Simulation summary

formula, system, functional, remark, result
"freestanding HfO2 membrane with (110) faces and 3 cation layers, derived from the polar oIII polymorph (Pca2_1)", "polar axis: c, adsorbates: none", one-shot HSE06 on r2SCAN+rVV10 orbitals and geometries, this method missed its lab check; it may have no barrier to the lower form; only metastable; the k-mesh can miss a band edge, depth of the bulk valence band maximum below the average of the two surface vacuum levels 6.70 eV
"freestanding ZrO2 membrane with (111) faces and 5 cation layers, derived from the polar oIII polymorph (Pca2_1)", "polar c axis, 1×2 supercell, 1 F⁻ adsorbed on the positive surface and as many O replaced by F on the negative surface per 92 Å² cell", r2SCAN+rVV10, the same calculation in HSE06 missed its lab check; the k-mesh can miss a band edge, ionisation energy from the bulk band edge (polarisation's positive face) 7.16 eV; bulk-referenced ionization potential of the negatively polarized surface 7.68 eV
free-standing (-101) slab of monoclinic (P21/c) Hf0.5Zr0.5O2 with 8 cation layers, "Hf and Zr ordered in alternating planes, 1 × (O → NH) per face per 35 Å² surface cell", HSE06 on r2SCAN+rVV10 geometries, not checked against measurements; sensitive to the arrangement of H; the k-mesh can miss a band edge, ionisation potential averaged over the two faces 6.21 eV; mean of the top- and bottom-surface EAs 1.50 eV; calculated Eg (counting any surface states) 4.70 eV